Simulation summary

Crystal & Space group & System & Functional & Remark & Result \\
\hline
ordered Sn$_{0.5}$Ge$_{0.5}$ & R3m, no. 160 & neutral vacant Sn site (site 4 of 7), 42-atom supercell, Sn-rich conditions & rev-vdW-DF2 & doubtful: it includes the strain energy of another functional's geometry & defect formation energy 0.03 eV \\
lead aluminum zirconium oxide (PbAl$_2$ZrO$_6$) & R3, no. 146 & neutral Zr on the Pb site, 70-atom host supercell, chemical potentials taken from the elemental phases & DFT (r2SCAN) & - & defect formation energy -1.43 eV \\
K2PbSSe & P21/m & - & MVS & - & m$_h$* (harmonic average over directions) 0.903 mₑ \\
Ta3MoS6Se2 & Imm2 & Sb substituting for S (site 2 of 3), 1 in 12 & rVV10 & - & N(E) within ~0.4 eV of E$_F$ 0.582 states/eV per atom \\
scandium cobalt silicide (Sc$_3$Co$_2$Si$_4$) & C2/m, no. 12 & - & DFT (r2SCAN) & - & E$_f$ -0.78 eV/atom \\
palladium selenide (Pd$_5$Se$_4$) & P2$_1$/c, no. 14 & - & HISS & - & N(E) within ~0.4 eV of E$_F$ 0.317 states/eV per atom \\
Zn$_3$Cd$_3$Te$_4$Se$_2$ & Cm, no. 8 & - & DFT (r2SCAN) & - & effective mass of electrons 0.10 mₑ \\
K$_2$CsAt$_3$(10$\bar{1}$0) surface & P$\bar{3}$m1, no. 164 & 13.5 Å slab & hybrid DFT (HSE06) & - & specific surface energy 0.22 J/m2 \\
intermetallic NbRh$_5$(100) surface & Cmmm, no. 65 & 3.8 Å slab & DFT (LDA) & - & N(E) within ~0.2 eV of E$_F$ 1.885 states/eV per atom \\
intermetallic Fe$_3$Pt$_2$Ni$_2$ & P$\bar{1}$, no. 2 & - & hybrid DFT (HSE06) & doubtful: the cells may be in different spin or electronic states, so their differences needn't come from the stated change & magnetic moment 1.70 Bohr magnetons per atom \\
BSe & Fmm2 & sheet, 1 layer & rVV10 & - & E$_f$ -0.05 eV/atom \\
tantalum manganese germanide (TaMn$_2$Ge) & Fm$\bar{3}$m, no. 225 & (110)-oriented surface, 4.2 Å slab & r2SCAN+rVV10 & - & vacuum work function 4.43 eV \\
intermetallic VRh & Cmmm, no. 65 & - & DFT (r2SCAN) & - & a 5.744 Å; b lattice parameter 6.700 Å; cell parameter along the c axis 2.792 Å; ρ 9.510 g/cm^3; ⟨d$_{NN}$⟩ 2.488 Å; mean nearest-neighbour (NN) distance of rhodium for a coordination number of 13 2.721 Å \\
CuSr$_2$P$_2$O$_8$ & C2/m, no. 12 & - & PBEsol+DMFT & not the ground state & largest long-lived d-shell local moment in the paramagnetic state 0.856 μB; maximum instantaneous local moment of a d shell 0.936 μB \\
SnSi11 & Pm & - & DFT (r2SCAN) & - & a 6.788 Å; b lattice parameter 3.913 Å; cell parameter along the c axis 9.583 Å \\
scandium telluride (Sc$_2$Te$_3$) & R$\bar{3}$, no. 148 & - & DFT-PBEsol & - & c$_{44}$ 30.71 GPa; isotropic Poisson ratio (VRH) 0.221; polycrystalline longitudinal sound velocity 3.654 km s⁻¹; polycrystalline transverse sound velocity 2.187 km s⁻¹; Debye temperature from elastic constants 234.8 K \\